r2SCAN+rVV10 predicts that MgGeSe3 (P21/m, monoclinic) has a formation energy of -0.69 eV atom⁻¹.
r2SCAN+U gives Rb3AcNp2O9 (P-3m1, trigonal) a formation energy of -2.88 eV atom⁻¹.
DFT (r2SCAN) gives CaIn2Ge2 (P-3m1, trigonal) a formation energy of -0.37 eV atom⁻¹.
As measured, Mg2C3 (Pnnm) has a formation enthalpy of 79.5 kJ/mol, or 0.165 eV/atom (298 K). DFT (r2SCAN) gives Mg2C3 (dimagnesium tricarbide) (C2/m, monoclinic) a formation energy of 0.11 eV atom⁻¹.
DFT (r2SCAN) gives CaIr3Ga2 (P6/mmm, hexagonal) a formation energy of -0.55 eV atom⁻¹.
r2SCAN+rVV10 predicts that C11H13N5O4S (P-1, triclinic) has a formation energy of -0.26 eV atom⁻¹.
DFT (r2SCAN) gives HfTiCoRh (F-43m, cubic) a formation energy of -0.58 eV atom⁻¹.
DFT (r2SCAN) predicts that thallium indium sulfide-III has a formation energy of -0.70 eV atom⁻¹.
DFT (r2SCAN) gives La2Cu3Si3 (Amm2, orthorhombic) a formation energy of -0.64 eV atom⁻¹.
DFT (r2SCAN) gives ScPt12Sn3 (P4/mmm, tetragonal) a formation energy of -0.58 eV atom⁻¹.
DFT (r2SCAN) predicts that Na3Cr3SiSe8 (R-3m, rhombohedral) has a formation energy of -0.97 eV atom⁻¹.
DFT (r2SCAN) gives YSc2O4 (Cmcm) a formation energy of -3.65 eV atom⁻¹.
DFT (r2SCAN) gives Pd5CuAu6 (Immm) a formation energy of -0.10 eV atom⁻¹.
DFT (r2SCAN) gives V23C6 (Fm-3m, cubic) a formation energy of -0.34 eV atom⁻¹.
DFT (r2SCAN) predicts that Np2PuO6 (Immm, orthorhombic) has a formation energy of -3.65 eV atom⁻¹.
DFT (r2SCAN) predicts that LaRh2Si2 (P4/nmm, tetragonal) has a formation energy of -1.08 eV atom⁻¹.
r2SCAN+rVV10 predicts that Fr2LiAs (Cmcm, orthorhombic) has a formation energy of -0.54 eV atom⁻¹.
DFT (r2SCAN) predicts that YHfRu2 (P4/mmm) has a formation energy of -0.60 eV atom⁻¹.
DFT (r2SCAN) gives ordered Hf0.75Ti0.25Fe2 (R3m, rhombohedral) a formation energy of -0.25 eV atom⁻¹.
DFT (r2SCAN) gives Li4P4O8N4H4·4H2O (P-1, triclinic) a formation energy of -1.49 eV atom⁻¹.
DFT (r2SCAN) gives VCu4Zn5 (P4/mmm, tetragonal) a formation energy of -0.11 eV atom⁻¹.
DFT (r2SCAN) predicts that Y4Pd2Ag (R-3m, rhombohedral) has a formation energy of -0.54 eV atom⁻¹.
DFT (r2SCAN) predicts that Fe3Ni4Pt (Pmma) has a formation energy of -0.14 eV atom⁻¹.
DFT (r2SCAN) gives NaInAs2O7 (C2/c) a formation energy of -1.65 eV atom⁻¹.